## Th2CuAgAsPO2 [Pm], 2 + 2 superlattice
r2SCAN meta-GGA results
DOS near E_F (about ±0.4 eV): 0.030 states/eV per atom